Calculated properties

| crystal | space group | system | theory | remark | result |
|---|---|---|---|---|---|
| hexagonal MoP | #187 | one O atom captured by the Mo monovacancy, O coordinated by 2 Mo and 4 P, vacancy formation energy included, O referenced to O2 gas and removed Mo to elemental Mo | PBEsol on rescaled r2SCAN geometries | not checked against measurements | solution energy (without zero-point energy) 1.61 eV; solution energy (with zero-point energy from r2SCAN) 1.64 eV |
| Fe on Ga's site with added H near the interface of SiO2 on the polar faces of GaN | - | 3.2 Å deep in GaN, interface 1, Ga-face (0001) GaN/SiO2 | DFT-HSE06 | one site in one model; its depth differs with its charge | net spin moment (charge state -1) 3 μB; largest Hirshfeld spin of one atom, on Fe (charge state -1) 3.13 μB |
| reaction TiF4* → TiF3* + F* on Al-terminated γ-TiAl(110) precovered with 3.7 CH3CH(CH2)CH3 per nm² | - | 1.37 nm² surface supercell | r2SCAN+rVV10//rev-vdW-DF2 | the same calculation in rev-vdW-DF2 missed its lab check on clean surfaces' barriers; the surface itself rearranges; may include a further rebuilding of the surface; any barrier to entering the layer is left out; the slab's lower magnetic state isn't used | energy of the transition state relative to the gas-phase reactant -1.39 eV |
| aqueous cleavage of the Ge-O bond of GeH2(GeH3)-OH (a cluster model of germanium) by OH⁻ | - | explicit solvation by 3 further H2O, 1 mol dm⁻³ etchant, by an associative mechanism | B3LYP-D4/C-PCM | this method missed its lab check | Gibbs energy rise at 25 °C (between the two points that set ωB97M-V's barrier) 44.8 kJ/mol |
| single Ru atom adsorbed on monolayer 1T-PtSe2 | - | - | HSE06+D3(BJ)//r2SCAN+rVV10 | the same calculation in r2SCAN+rVV10 missed its lab check on metal adatoms | adsorption energy from the free atom (negative if bound) -2.718 eV |
| elementary step CH2CNH* → CH2CN* + H* at the Co/Si-terminated (110) surface of CoSi2 | - | - | r2SCAN+rVV10//rev-vdW-DF2 | not checked against measurements | reaction energy (each species adsorbed separately) 0.58 eV |
| second transition state in the aqueous cleavage of the Si-O bond of Si(OH)3-OB(OH)2 (a cluster model of borosilicate glass) by H3PO4 with H3O⁺ | - | 3 further explicit waters, etchant at 1 mol/L, its parts already together, associative path; at this point: H transfer | B3LYP-D4/C-PCM | - | Si-O distance (bond to the leaving group) 1.836 Å; magnitude of the imaginary frequency 440 cm-1 |
| HCOOH* dissociation to HCO* + OH* on Ru(0001) with 0.6 p-cymene/nm² preadsorbed | - | 1.59 nm² cell, cymene: p-cymene | harmonic transition-state theory on optB88-vdW//rev-vdW-DF2 | the same calculation in rev-vdW-DF2 missed its lab check on clean surfaces' barriers; any barrier to entering the layer is left out | log10 of the reaction probability per collision from the gas (300 °C, if the layer doesn't block it) -0.1 |
| gas-phase silylation TS for RuCl4 + SiH2Cl2 → Ru(SiHCl2)Cl3 + HCl | - | singlet pathway | ωB97X-D3(BJ) | - | H-Cl distance (forming bond) 1.84 Å; H-Cl Mayer bond order (forming bond) 0.18 |
| In_6 on clean rutile TiO2(110) | - | not reacted with the substrate | HSE06+D3(BJ)//r2SCAN+rVV10 | the same calculation in r2SCAN+rVV10 missed its lab check; a larger cell may hold a lower, longer shape; the program warned about an electronic state; depends on the slab's thickness; the flat form isn't level | energy of the heaped or upright form less the flat-lying form 0.17 eV |
| O interstitial in 2:3:1 (In:Ga:Zn) amorphous In-Ga-Zn oxide | - | where the defect of charge 0 is a peroxide species, first O coordinated to Ga at 1.97 Å and In at 2.33 and 2.57 Å, second to In at 2.28 and 2.43 Å | DFT-r2SCAN | a learned potential made the glass; not checked against measurements, and a related check on crystals missed; the RPA puts such levels lower in energy; one site in one model | transition level below conduction band (0/-2) 1.01 eV |
| WCl5* → WCl4* + Cl* over Si-terminated tetragonal WSi2(112) in the presence of 4.8 CH3 per nm² | - | 1.24 nm² surface supercell | r2SCAN+rVV10//rev-vdW-DF2 | the same calculation in rev-vdW-DF2 missed its lab check on clean surfaces' barriers; the surface itself rearranges; the layer rearranges into a higher form than its reference, and a lower one may exist; getting through the layer probably has a higher barrier | energy of the transition state relative to the gas-phase reactant 0.26 eV |
| isolated slab with 6 metal-atom layers built from bulk ferroelectric Pca21 HfO2 in the (100) orientation | - | polar axis c, 1×2 cell, bare, doped with 1 Ta for Hf and 1 N for O per 51 Å² cell, dopants in the middle layers | r2SCAN+rVV10 | not checked against measurements; the doped film is only metastable | mean change on doping in the bond vectors of cation layer 1 (counted from the surface, mean of both faces) 0.03 Å; mean change on doping in the bond vectors of cation layer 2 (counted from the surface, mean of both faces) 0.07 Å; mean change on doping in the bond vectors of cation layer 3 (counted from the surface, mean of both faces) 0.08 Å |
| bare (001)-oriented monoclinic ZrO2 surface | - | ordered monolayer of the amine C12H27N (R-NH2 → RNH2*, R = dodecyl), packing density 2.48 molecules/nm², 2 per supercell | rev-vdW-DF2 | this kind of calculation missed its lab check; such tilts were far too large; includes a rearrangement of the surface | mean tilt of the tails from the surface normal 63.5 degrees |
| the reaction Al(C2H5)2Cl* → Al(C2H5)Cl* + C2H5* on Al/Cu-terminated θ-CuAl2(101) | - | - | r2SCAN+rVV10//rev-vdW-DF2 | this method puts whole depositions too far uphill | reaction energy (each species adsorbed separately) -0.03 eV |
| cubic GaP | #216 | Zn_Ga at the Ga core of the Lomer edge dislocation, Burgers vector 1/2⟨110⟩, line along ⟨110⟩, glide plane (001), core structure: 5/7 ring, one defect per 15.4 Å of line | DFT-r2SCAN | not checked against measurements; includes the potential of a charged line, which depends on the cell; the crystal between the cell's cores is strongly sheared | transition level above the bulk valence band (+1/-1, at the core) 0.46 eV |